Task: estimate the EAM (force field) result for PtNi5 [C2/m, No. 12].
Answer: volume 11.2 A^3/atom

Q: What does DFT-PBE give for wurtzite AlAs [P63mc]?
A: The crystal density is 3.593 g/cm^3, the average distance from each atom to its closest neighbor is 2.480 Å, the cell parameter a is 4.045 Å, the c is 6.647 Å and the average Al-site bond length (4 nearest neighbors) is 2.482 Å.
Measurements on AlAs (zincblende, F-43m) find a density of 3.76 g/cm³.

Q: What does DFT-PBE give for MnFe2Ni2 [I4mm, No. 107] (uniaxial [001] strain of +2%, laterally clamped)?
A: The average distance from each atom to its closest neighbor is 2.446 Å, the minimum first-shell coordination distance d_min of Fe is 2.398 Å and the longest center-to-vertex distance in the Fe coordination polyhedron is 2.552 Å.

Q: What does DFT-PBEsol give for SrLaFeTiO6 [F-43m, No. 216]?
A: The density of states within about 0.2 eV of the Fermi energy is 0.391 states/eV per atom, the spin polarization P close to the Fermi level is -99.99 % and the largest on-site spin moment is 0.932 μ_B.

Task: estimate the DFT-PBE result for Ru4PtCu4Al3 [Cm] (+2% biaxial strain in the (001) plane).
Answer: density of states within about 0.4 eV of the Fermi energy 0.835 states/eV per atom, spin polarization P close to the Fermi level -2.05 %, largest on-site spin moment 0.232 μ_B, E_strain 7.225 meV/atom and avg. in-plane stress (+ = tension) 3.935 GPa

Q: What does PET-OMAD-S (machine-learned potential) give for NbP [P63/mmc] (remark: doubtful: it relaxed to a cell whose proportions differ from the given one's by over 8%)?
A: The elastic constant C44 is 76.86 GPa, the Hill-averaged Poisson ratio is 0.376, the polycrystalline longitudinal elastic wave velocity v_l is 5.875 km/s, the shear sound speed (polycrystalline) is 2.621 km/s and the Debye temperature from elastic constants is 350.8 K.

Q: What does revPBE give for Pb2TiTaO6 [Fm-3m, No. 225] (at 4 gigapascals)?
A: The computed bandgap is 0.00 eV.

Task: estimate the DFT-r2SCAN result for InPO4 [Pnma] (+1.2% uniaxial strain along [010]).
Answer: computed minimum direct band gap 3.773 eV

Task: estimate the rev-vdW-DF2 result for tetragonal rutile vanadium dioxide (biaxially strained by +1.2% in the (001) plane).
Answer: density of states within about 0.2 eV of the Fermi energy 0.548 states/eV per atom, spin polarization P close to the Fermi level 87.80 % and largest on-site spin moment 1.025 μ_B

Q: What does DFT-PBE give for Na2Nb2O3Se3 [R3, No. 146] (in the Na2Nb2O3S3 lattice)?
A: The hole conductivity effective mass (directional harmonic mean) is 0.515 m₀.

Q: What does DFT-PBE give for V2Co6P3 [Pmmn]?
A: The cell parameter a is 3.401 Å, the b lattice parameter is 12.64 Å and the c is 5.685 Å.

Q: What does SevenNet-l3i5 (machine-learned potential) give for Ba2TiRuO6 [P4/mmm, No. 123]?
A: The elastic constant C44 is 87.53 GPa, the Hill-averaged Poisson ratio is 0.276, the polycrystalline longitudinal elastic wave velocity v_l is 6.388 km/s, the shear sound speed (polycrystalline) is 3.553 km/s and the Debye temperature from elastic constants is 497.9 K.